First-principles data

Q: What does r²SCAN+rVV10 give for Lu2Zr3S9 (R-3m)?
A: The computed band gap is 1.68 eV.

Task: estimate the r²SCAN result for orthorhombic MgSm2Ge2 (Cmmm).
Answer: energy of formation -0.83 eV per atom

Task: estimate the r²SCAN+rVV10 result for monoclinic BiSb3S6 (P21/m).
Answer: static permittivity that screens a point charge 57.2

Task: estimate the r²SCAN result for orthorhombic Ru5FeMn2 (Amm2).
Answer: energy of formation -0.02 eV per atom

Task: estimate the r²SCAN+rVV10 result for NaPb6GdTh8Cl48 (P-3).
Answer: bulk modulus 19 GPa

Q: What does PBEsol give for an isolated Cu impurity in tetragonal Ga2Os6Hf5 (I4/mmm)?
A: The heat of solution of Cu is 0.89 eV, the heat of solution of Cu at saturation is 0.93 eV, the change of volume by one atom of Cu is -2.2 Å³ and the excess of the heat at saturation over that from the element is 0.04 eV.

Q: What does r²SCAN give for BeSn2Si2O7 (P-421m)?
A: The density is 4.55 g/cm³, the energy above competing phases is 131 meV/atom and the cohesive energy is 5.64 eV/atom.

Q: What does r²SCAN give for orthorhombic Hf2Ge2H (Amm2)?
A: The density is 11.19 g/cm³, the cohesive energy is 5.00 eV/atom and the states at Fermi level is 0.312 per eV per atom.

Task: estimate the r²SCAN+rVV10 result for orthorhombic SnHf2CaS6 (Pmc21).
Answer: net moment 0.00 μB per atom

Task: estimate the PBE0 result for triclinic TcGa7Si8O28 (P1).
Answer: density 4.25 g/cm³ and energy above competing phases 71 meV/atom

Q: What does r²SCAN give for the (10-14) rhombohedral TbRbS2 surface (R-3m) (remark: 4f levels left out)?
A: The ionization potential is 4.74 eV.

Task: estimate the r²SCAN result for orthorhombic Al3Ni2Sr (Cmcm).
Answer: computed band gap 0.00 eV

Task: estimate the r²SCAN result for triclinic Nb5GaO12 (P-1).
Answer: volume 11.5 Å³ per atom

Q: What does r²SCAN give for cubic Pd3Th (Pm-3m)?
A: The net moment is 0.00 μB per atom.

Task: estimate the r²SCANh result for triclinic Mg6Nb5O21P (P1).
Answer: energy of formation -2.92 eV per atom

Task: estimate the DD-r²SCANH result for hexagonal Nd(OH)3 (neodymium(III) hydroxide) (P63/m) (remark: 4f levels left out).
Answer: computed band gap 7.12 eV